First-principles data

Task: estimate the BEEF-vdW result for ordered Hf0.5Zr0.5SeTe (space group P3m1) (SL with (m, n) = (1, 1)).
Answer: formation energy from the elements -1.08 eV per atom

Task: estimate the SevenNet-0 (machine-learned potential) result for Ti2CO (space group P4/mmm).
Answer: formation energy from the elements -1.71 eV per atom

Task: estimate the RPA@PBEsol result for MnCoFe2 (space group P4/mmm) (SL with (m, n) = (1, 1)) (remark: doubtful: it includes the strain energy of another functional's geometry).
Answer: formation energy from the elements 0.06 eV per atom

Q: What does r²SCAN give for ordered GeAs0.5P0.5 (space group Aem2) (SL with (m, n) = (4, 4))?
A: The formation energy from the elements is 0.09 eV per atom.

Q: What does PET-MAD-S 1.6 (machine-learned potential) give for Li2AgSb (space group F-43m)?
A: The formation energy from the elements is -0.51 eV per atom.

Q: What does GGA-PBEsol give for MnCo3Ga4 (space group P4/mmm)?
A: The formation energy from the elements is -0.29 eV per atom.

Q: What does r²SCAN give for SrCaMgH6 (space group P-3m1) (SL with (m, n) = (2, 2))?
A: The formation energy from the elements is -0.51 eV per atom.

Task: estimate the PET-MAD-S 1.6 (machine-learned potential) result for ordered Cu3Si0.5Ge0.5 (space group Pmm2) (SL with (m, n) = (1, 1)).
Answer: formation energy from the elements -0.03 eV per atom

Task: estimate the PET-OMAD-S (machine-learned potential) result for AlGaTeSSe (space group Cc) (SL with (m, n) = (1, 1)).
Answer: formation energy from the elements -0.62 eV per atom

Task: estimate the r²SCAN result for Y6Ga2CN (space group P4/mmm) (SL with (m, n) = (2, 2)).
Answer: formation energy from the elements -0.91 eV per atom

Q: What does RPA@r2SCAN give for CdTiAl2 (space group P4/mmm)?
A: The formation energy from the elements is -0.23 eV per atom.

Task: estimate the PET-OMat-S (machine-learned potential) result for ordered RbSr0.5Ca0.5As (space group P-4m2).
Answer: formation energy from the elements -0.80 eV per atom

Q: What does r2SCAN+D3(BJ) give for Sc4AuCuAgCd (space group R3m) (SL with (m, n) = (1, 1))?
A: The formation energy from the elements is -0.45 eV per atom.

Q: What does GGA-PBEsol give for MoIrCo2 (space group Amm2)?
A: The formation energy from the elements is -0.17 eV per atom.

Task: estimate the HSE result for ordered TaZrInAl0.5Ga0.5 (space group P4mm) (SL with (m, n) = (3, 3)).
Answer: formation energy from the elements -0.27 eV per atom

Q: What does LDA give for Zr2CuRh (space group Cmmm) (SL with (m, n) = (1, 1)) (remark: doubtful: it includes the strain energy of another functional's geometry)?
A: The formation energy from the elements is -0.44 eV per atom.